1. GeSiC2 in P3m1: GGA-PBE calculated smallest valence-to-conduction band gap at the same k-point 3.107 eV
2. Na3AsS4 in P-42_1c: GGA-PBEsol calculated smallest valence-to-conduction band gap at the same k-point 1.433 eV